DFT results

Crystal, Symmetry, Case, Method, Remark, Calculated band gap [eV]
Sc₃NiZn₂, P4/mmm, -, vdW-DF-cx, -, 0.0
manganese distannide, P4/mmm, -, GGA-PBEsol, not the ground state, 0.0
La₃AsS₃, P2₁/m, +1.6% uniaxial deformation along [001], SCAN0, -, 1.7
PbSn4HgSe6, P2/m, "+3% biaxial strain in the (010) plane, other dimensions held", WC, -, 0.0
CdHgZnTe₃, I4mm, P = 1 GPa, HSE, -, 0.0
Mg₂PbZnTe₄, Cm, -, DSH, -, 1.8
K2Mg2SbBi, P21/m, -, HSE, -, 1.4
Hf₆NO, P3̄, +2% (0001) biaxial strain, GGA-PBEsol, -, 0.0
AlSn, P6̄m2, keeping the InSn lattice, GGA-PBEsol, -, 0.0
Ni₂In, Pnma, +1.5% uniaxial deformation along [001], AM05, -, 0.0
Co₉AgSn₂, P3̄m1, -, HSE, -, 0.0
C14N2H6SeS, P1, -, rVV10, -, 1.4
TiNbPd₈, P4/m, P = 4 GPa, HISS, -, 0.0
Ti₃Pd₂PtIn₃, P6̄2m, +2.4% uniaxial deformation along [0001], PBEsol+DMFT, -, 0.0
RaSnF6, R-3, -, HSE, -, 7.5
HfSn₂S₅Se, Cm, P = 1.5 GPa, r²SCANh, -, 1.4